First-principles data

Crystal  Case  Theory  Remark  Result
Si at the Σ13 (320)[001] symmetric tilt grain boundary in fcc Cu  1 solute atom per 0.69 nm²  PBEsol  the same calculation in r2SCAN missed its lab check  segregation energy from a substitutional site in bulk Cu (negative if bound) (most stable site) -0.31 eV
S solute atom at a CSL interface of Cu(111) and Ti(0001)  site: most stable interstitial, area per solute: 0.66 nm², matched surface cells: 4:3, rotation: 30°, Ti strain: -0.6% and -0.6%  r2SCAN  not checked against measurements; an idealized interface, with no sites tried inside the Ti  segregation energy from a substitutional site in bulk Cu (negative if bound) -1.07 eV
Ti at the coincidence interface of Cu(111) with Si-terminated 3C-SiC(111)  substituting on the most open Cu site, one solute atom per 0.72 nm², matched at 13:9 surface cells, rotated by 13.9°, SiC strained by -1.4% and -1.4%  r2SCAN  not checked against measurements; an idealized interface, with no sites tried inside the SiC  segregation energy from a substitutional site in bulk Cu (negative if bound) -0.41 eV
Bi at the Cu(111)/TiN(111) coincidence interface with Ti-terminated TiN  solute on an Cu site, 1.1 Å from the interface, 0.66 nm²/solute, 4:3 matched surface cells, rotated 30°, TiN strained by -2.4%/-2.4%  r2SCAN  not checked against measurements; an idealized interface, with no sites tried inside the TiN  segregation energy from a substitutional site in bulk Cu (negative if bound) -0.35 eV
Bi segregant at the Ta-terminated Cu(111)/WC-type TaN(0001) coincidence interface  ground-state interstitial site, one solute per 0.66 nm² of interface, 4:3 surface-cell match, rotation angle 30°, TaN under -0.6% and -0.6% in-plane strain  r2SCAN  not checked against measurements; an idealized interface, with no sites tried inside the TaN  segregation energy from a substitutional site in bulk Cu (negative if bound) 1.33 eV
Zn at the Cu(111)/Ta2N(0001) coincidence interface (trigonal Ta2N, Ta-terminated)  interfacial solute density of one atom per 0.72 nm², 13:9 surface cells in coincidence at 13.9°, Ta2N side strained by -1.2% and -1.2%  PBEsol  not checked against measurements; an idealized interface, with no sites tried inside the Ta2N  segregation energy from a substitutional site in bulk Cu (negative if bound) (most stable site) -0.05 eV
Si-doped Cu(111)/bcc Ta(110) coincidence interface  one solute per 0.78 nm² of interface, lattice-matched at 14:10 surface cells with a 10.2° twist, mismatch strain of 3.1% and -2.7% taken up by Ta  RPBE  not checked against measurements; an idealized interface, with no sites tried inside the Ta  segregation energy from a substitutional site in bulk Cu (negative if bound) (most stable site) -0.37 eV
Ru at the coincidence interface of Cu(111) with N-terminated wurtzite AlN(000-1)  substituting on the most compressed Cu site, one solute atom per 0.72 nm², matched at 13:9 surface cells, rotated by 13.9°, AlN strained by -2.2% and -2.2%  r2SCAN  not checked against measurements; an idealized interface, with no sites tried inside the AlN  segregation energy from a substitutional site in bulk Cu (negative if bound) -0.26 eV
Co-doped Cu(111)/bilayer graphene coincidence interface  substituting on the most open Cu site, one solute atom per 0.66 nm², matched at 12:13 surface cells, rotated by 16.1°, graphene strained by -1.5% and -1.5%  r2SCAN+rVV10  not checked against measurements; an idealized interface, with no sites tried inside the graphene  segregation energy from a substitutional site in bulk Cu (negative if bound) 0.18 eV
interfacial Sb in the Cu(111)/Si3N4(0001) coincidence interface (beta polymorph of Si3N4)  interfacial solute density of one atom per 0.50 nm², 9:1 surface cells in coincidence at 0°, Si3N4 side strained by -0.3% and -0.3%  PBEsol  not checked against measurements; an idealized interface, with no sites tried inside the Si3N4  segregation energy from a substitutional site in bulk Cu (negative if bound) (most stable site) -0.60 eV